{"formula": "TlCeCoS3", "sg": "P2_1/m", "xc": "r²SCAN+rVV10", "magnetization M [Bohr magnetons per atom]": 0.0}
{"formula": "In2USe3", "sg": "C2/m", "xc": "r²SCAN+rVV10", "magnetization M [Bohr magnetons per atom]": 0.3}
{"formula": "SrCu7O12", "sg": "Im-3", "xc": "r2SCAN meta-GGA", "magnetization M [Bohr magnetons per atom]": 0.0}
{"formula": "RbK2MoO4", "sg": "Fmm2", "xc": "r²SCAN+U", "magnetization M [Bohr magnetons per atom]": 0.0}
{"formula": "CsCo2ScCl8", "sg": "C2/m", "xc": "r²SCAN+U+rVV10", "magnetization M [Bohr magnetons per atom]": 0.0}
{"formula": "CoPd3As2", "sg": "Ibam", "xc": "r2SCAN meta-GGA", "magnetization M [Bohr magnetons per atom]": 0.0}
{"formula": "RaLaZnAmO5", "sg": "Fmmm", "xc": "r2SCAN meta-GGA", "magnetization M [Bohr magnetons per atom]": 0.7}
{"formula": "Cs4NpS4", "sg": "I-42m", "xc": "r²SCAN+rVV10", "magnetization M [Bohr magnetons per atom]": 0.0}
{"formula": "CaCu3O(PO4)3", "sg": "P21/m", "xc": "r2SCAN meta-GGA", "magnetization M [Bohr magnetons per atom]": 0.0}
{"formula": "CeNbO4", "sg": "I4_1/a", "xc": "r²SCAN+U", "magnetization M [Bohr magnetons per atom]": 0.2}
{"formula": "Zn2MnN3", "sg": "Cmc2_1", "xc": "r2SCAN meta-GGA", "magnetization M [Bohr magnetons per atom]": 0.0}
{"formula": "Cu2VO3(PO4)", "sg": "Cm", "xc": "r2SCAN meta-GGA", "magnetization M [Bohr magnetons per atom]": 0.0}